Simulation summary

SbTaO4 in Cmc21, no. 36 by PBEsol → E_form -2.27 eV per atom
Hf2VNi3 in R-3m, no. 166 by PET-OMat-S (machine-learned potential) (remark: without LO-TO splitting) → maximum zone-center phonon frequency (no LO-TO splitting) 319 cm-1